Computed values

PBEsol gives FePd2Se2 [Ibam] a magnetic moment of 0.0 μB/atom.

HSE06+D3(BJ) predicts that selenium-site antimony (site 2 of 2) in Se2S [P2_1, #4] (1-in-24 replacement) has a calculated widest gap near the Fermi level of 1.182 eV, a calculated gap between filled and empty levels of 1.182 eV, a net spin moment of the cell of 1 μB and a largest spin moment on one atom of 0.308 μB.

r2SCAN predicts that the (10-10) facet of CaPb2Te3 [P-3m1, #164] (film 11.8 angstroms in thickness) has a calculated band gap of 1.1 eV.

HSE06 gives MgVO2 [C2/m, #12] a calculated widest gap near the Fermi level of 2.909 eV, a calculated gap between filled and empty levels of 2.909 eV and a largest spin moment on one atom of 2.345 μB.

DD-RSH-CAM predicts that Ca2HfPbO6 [P2_1/c, #14] has a calculated widest gap near the Fermi level of 5.129 eV and a calculated gap between filled and empty levels of 5.129 eV.

r²SCAN+rVV10 gives the (11-20) facet of W4C3 [R-3m, #166] (film 7.5 angstroms in thickness) a work function of 4.7 eV.

PBEsol predicts that Mg4Pt2Ag5Pd [Cm, #8] has a volume of 16 Å³/atom.

HISS predicts that a slab cut parallel to the (100) plane of WRh2Co (approximately 8 Å in thickness, {0001}-oriented in the parent hexagonal frame, copper in place of the outermost cobalt) has a calculated band gap of 0.0 eV.

HSE06 predicts that the (010) facet of Ba2GeO2Te2 [P2_1/m, #11] (film 6.4 angstroms in thickness) has an electron affinity of 2.7 eV.

LAK gives the (11-20) surface of InAlPSb [P3m1] (4.2 Å film) a calculated smallest direct gap of 2.178 eV.

GW (G₀W₀@PBE) predicts that tetragonal tungsten trioxide [P4/nmm, #129] has a calculated band gap of 1.1 eV. Measurements on WO3 (P21/c) find a band gap of 2.76 eV.

optPBE-vdW predicts that the (010) facet of Co2PtNi3 [Amm2, #38] (film 6.4 angstroms in thickness) has a work function of 4.9 eV.

HSE06 gives In3GaAl2As5P [Cm, #8] a calculated band gap of 1.4 eV.

PET-MAD-S 1.6 (machine-learned potential) predicts that the (110) facet of LiNi2Si [Fm-3m, #225] (film 7.7 angstroms in thickness) has a surface energy of 1.4 J/m2.

HISS gives La6AlTe2 [P-62m, #189] a density of states within about 0.2 eV of the Fermi level of 1.075 states/eV per atom.

HSE06 gives a neutral selenium monovacancy (next to 4 Zn) in MgZn2Se3 [I-4m2, #119] (supercell size: 30 atoms) a calculated widest gap near the Fermi level of 2.602 eV and a calculated gap between filled and empty levels of 2.602 eV.

SevenNet-0+D3(BJ) (machine-learned potential) predicts that Rb2MgMnF6 [P4/mmm, #123] (remark: not the ground state) has a volume of 15 Å³/atom.

PBEsol gives Mn8V3FeAl4 [Pm-3m] (remark: doubtful) a density of 6.680 g/cm³, a mean distance to the nearest neighbour of 2.467 Å, a lattice constant a of 5.728 Å, a mean distance from Fe to its 8 nearest neighbours of 2.453 Å and a mean distance from V to its 8 nearest neighbours of 2.490 Å.

PET-OMat-S (machine-learned potential) predicts that the (001) facet of Nb4Au [C2/m, #12] (film 10.8 angstroms in thickness) has a surface energy of 2.0 J/m2.

PBEsol gives a neutral Rh vacancy in YRhBi2 [P4/nmm] (32-atom cell, from the pure elements) a formation energy of 0.3 eV.

HSE06 predicts that K substituting for Ba in BaYB12 [Fm-3m] (1 in 4) has a substitution energy of 1.7 eV.

r2SCAN gives lead-site antimony in HPb2PF10 [P-1, #2] (1-in-4 replacement) a calculated widest gap near the Fermi level of 3.616 eV and a calculated gap between filled and empty levels of 1.721 eV.

SCAN+rVV10 gives Na2CdBr2Cl2 [Cmmm, #65] an electron effective mass of 0.37 m_e.

LDA gives TiAgZn6 [P4/mmm, #123] a density of states within about 0.4 eV of the Fermi level of 0.369 states/eV per atom.

BEEF-vdW predicts that ordered InP0.5Sb0.5 [P2_1/m, #11] (remark: doubtful: it includes the strain energy of another functional's geometry) has a formation energy of 0.1 eV/atom.

MS-PBEl predicts that Mg substituting for Sr (6-fold site) in Sr3SiO5 [P4/ncc] (1 in 12) has a calculated widest gap near the Fermi level of 4.040 eV and a calculated gap between filled and empty levels of 4.040 eV.

EV93 predicts that the (10-11) facet of NiCu [R-3m, #166] (film 8.5 angstroms in thickness) has a density of states within about 0.2 eV of the Fermi level of 1.101 states/eV per atom, a spin polarisation near the Fermi level of -67.40 % and a largest spin moment on one atom of 0.617 μB.

HISS predicts that Fe3CoNi [P4mm, #99] has a density of states within about 0.2 eV of the Fermi level of 0.365 states/eV per atom, a spin polarisation near the Fermi level of -47.22 % and a largest spin moment on one atom of 3.172 μB.

PBEsol+DMFT predicts that silicon-site vanadium in 3C-silicon carbide (12.5% V substitution) has a largest lasting moment of a d shell in the paramagnet of 0.921 μB and a largest instantaneous moment of a d shell of 1.836 μB.

HSEsol gives Sc5Co4Ga [P4/mmm, #123] a calculated band gap of 0.0 eV.

HSE06 predicts that a neutral cadmium monovacancy (site 1 of 3) in Cd3Zn3STe5 [P1, #1] (24-atom supercell, elemental reference states) (remark: doubtful: it includes the strain energy of another functional's geometry) has a formation energy of 3.3 eV.

HISS gives zinc-site cadmium (site 4 of 5) in zinc oxide [P3m1, #156] (1-in-15 replacement) a calculated widest gap near the Fermi level of 3.137 eV and a calculated gap between filled and empty levels of 3.137 eV. Measurements on undoped ZnO (phase not stated) find a band gap of 3.44 eV (direct, extrapolated to 0 K).